First-principles data

Q: What does MACE-MPA-0 (machine-learned potential) give for the (110) face of Ag1 Cu3 [#123] (11.4 Å thick film)?
A: The surface energy is 1.11 J/m2.